Calculated properties

| compound | symmetry | system | theory | computed bandgap energy [eV] | experimental value |
|---|---|---|---|---|---|
| ordered Hf0.25Zr0.75Se1.5Te0.5 | No. 156 | biaxially strained by +0.75% in the (0001) plane | r²SCAN+D3(BJ) | 0.00 | - |
| Ge5Si3 | Pm | - | GGA-PBEsol | 0.17 | - |
| C3TiZr5 | No. 146 | - | HSE | 0.00 | - |
| C2CuRb | No. 123 | - | GGA-PBEsol | 1.75 | - |
| AsCa2O7V | No. 8 | - | HSE | 5.28 | - |
| AlHfPd2 | No. 123 | - | M06-SX | 0.00 | AlHfPd2 (L2_1, Fm-3m): band gap = 0 eV (a metal, no gap) |
| RbNaZn2Bi2 | P-3m1 | - | r²SCAN+D4 | 0.00 | - |
| Ba3Nb2O9Sr | No. 164 | +3% [11-20] uniaxial strain | HSE | 4.31 | - |
| CGaOY | No. 166 | using the YAlCO cell parameters | r²SCAN | 1.16 | - |
| CaYAu2Ge2 | P-3m1 | - | HSEsol | 0.00 | - |
| AlInN2 | P-4m2 | +2% uniaxial strain along [100] | r²SCAN+D3(BJ) | 1.50 | Al0.5In0.5N (alloy, wurtzite, P63mc): optical gap = 2.56 eV (film, sputtered on sapphire, degenerate n-type 10^20-10^21 cm-3, Burstein-Moss shifted) |
| AgBaP | No. 187 | - | rSCAN | 0.27 | - |